{"formula": "La₃InGe", "sg": "Fmmm", "xc": "r²SCAN+D3(BJ)-ATM", "calculated band-gap energy [eV]": 0.0}
{"formula": "Rh₃Cu₇(110) slab", "sg": "C2/m", "case": "3.5 Å thick", "xc": "WC", "mean density of states in a window of roughly ±0.2 eV centred on EF [states/eV per atom]": 1.338}
{"formula": "TaNb₇N₅", "sg": "Amm2", "case": "neutral H interstitial, 26-atom cell, chemical potentials of the pure elements", "xc": "GGA-PBEsol", "energy of formation [eV]": -0.5}
{"formula": "La₂NiCuO₆(112̄0) slab", "sg": "R3̄", "case": "10.9 Å thick", "xc": "r²SCAN", "specific surface energy [J m⁻²]": 1.2}
{"formula": "Pd₉AuSn₂", "sg": "P4/mmm", "case": "neutral Sn-site vacancy, periodic cell with 24 atoms", "xc": "r²SCAN", "average outward relaxation of the first-neighbor shell around the defect [Å]": -0.025, "largest atomic shift in the host crystal [Å]": 0.074}
{"formula": "LaZnAsN(112̄0) slab", "sg": "R3m", "case": "5.9 Å thick", "xc": "GGA-PBEsol", "mean density of states in a window of roughly ±0.2 eV centred on EF [states/eV per atom]": 0.864}
{"formula": "ScNiGa₂(001) slab", "sg": "Cmcm", "case": "12.8 Å thick", "xc": "vdW-DF2", "remark": "doubtful: it includes the strain energy of another functional's geometry", "specific surface energy [J m⁻²]": 1.1}
{"formula": "NbW₈", "case": "(100) surface slab, approximately 10 Å thick", "xc": "GGA-PBEsol", "mean density of states in a window of roughly ±0.2 eV centred on EF [states/eV per atom]": 0.715}
{"formula": "In₇P₄AsSb₂", "sg": "Cm", "case": "N incorporated on the P sublattice (site 2 of 4), 1 in every 12 substituted", "xc": "r²SCAN0", "calculated largest Eg near the Fermi energy [eV]": 1.040, "calculated occupied-unoccupied gap [eV]": 1.040}
{"formula": "MgNiO₃", "sg": "Pnma", "xc": "PBEsol+DMFT", "largest persistent d-electron local moment in the paramagnet [μB]": 0.000, "largest unscreened (instantaneous) d-shell local moment [μB]": 1.206}
{"formula": "Pt₂SnSb₃", "sg": "Pm", "xc": "r²SCAN", "lattice parameter a [Å]": 5.367, "b-axis length [Å]": 4.005, "length of lattice vector c [Å]": 6.606, "interaxial angle β in the conventional cell [°]": 90.88}
{"formula": "K₂OsBr₆(001) slab", "sg": "C2/m", "case": "11.9 Å thick", "xc": "optPBE-vdW", "net spin moment [Bohr magnetons per atom]": 0.2}
{"formula": "Fe₉Ge(010) slab", "sg": "C2/m", "case": "6.0 Å thick", "xc": "HSE", "calculated band-gap energy [eV]": 0.0}
{"formula": "SrCa₂Al(110) slab", "sg": "P4mm", "case": "10.9 Å thick", "xc": "r²SCAN+rVV10", "specific surface energy [J m⁻²]": 0.6}
{"formula": "SrRh₂SiAs(100) slab", "sg": "I4mm", "case": "4.1 Å thick", "xc": "HSE", "WF [eV]": 3.9}
{"formula": "alpha-BaCu₂Se₂(001) slab", "case": "21.3 Å thick", "xc": "AM05", "CBM depth below vacuum [eV]": 1.6}
{"formula": "Zr₃O", "sg": "R3̄c", "xc": "HSE", "remark": "doubtful: it includes the strain energy of another functional's geometry", "ΔHf [eV per atom]": -1.5}
{"formula": "YIrZn₄", "sg": "F4̄3m", "case": "neutral Ir-site vacancy, 24-atom cell, chemical potentials of the pure elements", "xc": "r²SCAN+rVV10", "remark": "doubtful", "energy of formation [eV]": 3.1}
{"formula": "SrSiO₃", "sg": "Pm3̄m", "xc": "DD-PBE0", "calculated largest Eg near the Fermi energy [eV]": 5.723, "calculated occupied-unoccupied gap [eV]": 5.723}
{"formula": "SnGe2Se2Te", "sg": "Cmc21", "case": "(110) surface, 17.1 Å film", "xc": "HLE17", "ionization energy [eV]": 5.6}
{"formula": "La₄AuBr₅", "sg": "C2/m", "case": "I incorporated on the Br sublattice (site 2 of 3), 1 in every 15 substituted", "xc": "r²SCAN", "mean density of states in a window of roughly ±0.4 eV centred on EF [states/eV per atom]": 0.598}
{"formula": "Cd₄HgS₂Te₃", "sg": "Cm", "xc": "GGA-PBEsol", "ΔHf [eV per atom]": -0.4}
{"formula": "SrPtWO₆(112̄0) slab", "sg": "P312", "case": "5.2 Å thick", "xc": "GGA-PBEsol", "remark": "doubtful: a missing or small moment may come from starting with too little spin, or none", "ionization energy [eV]": 6.0}
{"formula": "PtSbAs(100) slab", "sg": "P2₁/c", "case": "12.5 Å thick", "xc": "r²SCAN+SOC", "WF [eV]": 4.9}